Simulation summary

Calculations on Sc3SbSe2 (space group C2/c) with a learned potential, quasi-harmonic to first order, on a structure that the potential relaxed and DFT didn't yield an αL (directional avg., 300 K, ML potential) of 12.6 10⁻⁶/K, a linear thermal expansivity α averaged over 300–1000 K with a machine-learned force field of 13.1 10⁻⁶/K, a thermodynamic Grüneisen parameter at 300 K computed with a machine-learned interatomic potential of 1.72 and an αV KT (300 K, ML potential) of 3.11 MPa/K. Calculations on Nd3Te4 (space group I-43d) with a learned potential, quasi-harmonic to first order, on a structure that the potential relaxed and DFT didn't yield an αL (directional avg., 300 K, ML potential) of 14.6 10⁻⁶/K, a linear thermal expansivity α averaged over 300–1000 K with a machine-learned force field of 14.8 10⁻⁶/K, a thermodynamic Grüneisen parameter at 300 K computed with a machine-learned interatomic potential of 1.89, an αV KT (300 K, ML potential) of 2.58 MPa/K, a lattice thermal expansion coefficient (1/a)(da/dT) at 300 K with an ML potential of 14.6 10⁻⁶/K and a coefficient of thermal expansion in the b direction at 300 K calculated with a machine learning interatomic potential of 14.6 10⁻⁶/K.